DFT results

With r2SCAN+D3(BJ), we obtain for a nanosheet of CuGaSTe (Pm) (2-layer) (remark: doubtful) a WF of 4.88 eV.